DFT results

crystal  symmetry  system  functional  remark  result  measured
Hf₂VCN₂  No. 44  (010) surface plane, thickness t = 4.4 Å  PBEsol  not the ground state; doubtful  N(E) within ~0.2 eV of E_F 0.577 states/eV per atom  -
KRb₂AgCr₂O₈  No. 164  -  vdW-DF-cx  -  mixing energy relative to K₃AgCr₂O₈ and Rb₃AgCr₂O₈ in the P3̄m1 structure 7.352 meV atom⁻¹  -
alpha-SnO  P4/nmm  Bi substituting for Sn, 1 in 16  LDA  doubtful: it includes the strain energy of another functional's geometry  energy of substitution 1.40 eV  -
β-Si₃N₄  No. 176  (0001) surface plane, thickness t = 5.9 Å  non-SCC DFTB (tight binding)  -  specific surface energy 1.60 J m-2  Si3N4 (phase not stated): mean surface energy 1.8 J/m² (clean powder surface)
B1 NaF  -  point defect Liᵢ×, supercell size: 32 atoms, chemical potential limit: F-rich  PW91  -  E_form 2.02 eV  -
HfSn3Zr4S16  C2/m  -  PET-MAD-S 1.6+D3(BJ) (machine-learned potential)  -  Hill-averaged shear modulus G_H 21.32 GPa; modulus of elasticity (Hill average) 53.06 GPa; maximum zone-centre vibrational frequency of the computational cell 341.6 cm^-1; mixing energy relative to HfZrS₄ and SnZrS₄ in the P2/m structure 3.251 meV atom⁻¹; Poisson's ratio (Hill) 0.244  -
In₃GaSbP₃  No. 160  -  PET-OMat-S (machine-learned potential)  -  bulk elastic modulus 54 GPa  -
cadmium oxide (CdO)  No. 216  (110) surface plane, thickness t = 9.0 Å  PBEsol  -  specific surface energy 0.82 J m-2  CdO (Fm-3m): mean surface energy 0.5 J/m² (rough surface enthalpy from heat of dissolution of powder, heat of solution calorimetry)
lanthanum iridium silicide (LaIr₂Si₂)  No. 139  (100) surface plane, thickness t = 4.1 Å  r2SCAN  -  N(E) within ~0.2 eV of E_F 0.664 states/eV per atom  -
MnBi intermetallic  No. 194  point defect Sb_{Bi}, Sb doping level: 25%  WC  -  total magnetic moment per cell 11.98 μB; largest local spin magnetic moment μ_spin 3.018 μB  -
hexagonal CsMgCl3  P63/mmc  (11-20) surface, 11.2 Å film  PBEsol  doubtful: it includes the strain energy of another functional's geometry  specific surface energy 0.18 J m-2  -
ordered Sn₀.₃₁₂₅Ge₀.₆₈₇₅  No. 6  -  SevenNet-l3i5 (machine-learned potential)  -  ΔE_f 0.04 eV/atom  -